First-principles data

r2SCAN+rVV10 gives the reaction Te(C2H5)2(g) → TeC2H5* + C2H5* (dissociative adsorption; TeC2H5 goes to the In atom and C2H5 to the P atom) at two bonded surface atoms (bare In and bare P) on clean InP(110) (1.47 nm² cell) (remark: charges from the smooth valence density) a QTAIM charge on the reacting P atom at the transition state of -0.77 e, a QTAIM charge on the reacting In atom at the transition state of 0.85 e, a QTAIM charge on the reacting Te atom at the transition state of 0.00 e and a QTAIM charge on the reacting C atom at the transition state of -0.10 e.